First-principles data

Q: What does r²SCAN+SOC give for the Y-Zn-In compound Y2Zn6In (P-3m1, No. 164)?
A: The electronic DOS in a window of about ±0.2 eV centered on the Fermi energy is 0.549 states/eV per atom.

Task: estimate the GGA-PBEsol result for Ag4Zn (Immm) (remark: without LO-TO splitting).
Answer: top zone-centre optical mode 170 cm^-1

Task: estimate the PET-OMat-S (machine-learned potential) result for the hafnium palladium copper germanide HfPdCuGe2 (I-4m2, No. 119) (remark: without LO-TO splitting).
Answer: top zone-centre optical mode 302 cm^-1

Task: estimate the M06-SX result for the magnesium zinc tin arsenide MgZnSn2As4 (Pc, No. 7).
Answer: calculated band gap 1.17 eV

Q: What does GGA-PBEsol give for the magnesium copper phosphide MgCuP (P63mc, No. 186)?
A: The electron effective mass is 0.34 m₀.

Task: estimate the WC result for the iridium palladium nickel germanide IrPdNi2Ge2 (P4mm, No. 99).
Answer: electronic DOS in a window of about ±0.2 eV centered on the Fermi energy 0.425 states/eV per atom

Task: estimate the r²SCAN result for Fr2AgGaF6 (Fm-3m) (+1.5% biaxial strain in the (111) plane, other dimensions held).
Answer: calculated minimum direct energy gap 3.368 eV

Task: estimate the GGA-PBEsol result for the Mg-Cu-Cd compound MgCu2Cd (Fm-3m, No. 225).
Answer: elastic constant C44 73.21 GPa and ν (Hill average) 0.338

Q: What does BLYP+D3(BJ) give for In6AlAs6Sb (R3m, No. 160) (remark: doubtful: it includes the strain energy of another functional's geometry)?
A: The heat of formation is -0.23 eV/atom.

Task: estimate the GGA-PBEsol result for Al3Ga2Sb2As3 (Cm, No. 8) ((001)-plane biaxial strain: +0.5%) (remark: without LO-TO splitting).
Answer: top zone-centre optical mode 347 cm^-1

Q: What does MACE-MPA-0 (machine-learned potential) give for Mg2GeZn2O5 (R3m, No. 160) (remark: without LO-TO splitting)?
A: The top zone-centre optical mode is 556 cm^-1.

Task: estimate the GGA-PBEsol result for HfPbGe2O8 (Cmmm, No. 65).
Answer: volume per atom 11.3 Å³ per atom